Computed values

* KNaMg2As2 (potassium sodium magnesium arsenide) (space group P4mm): GW (G0W0@LDA) calculated bandgap 1.53 eV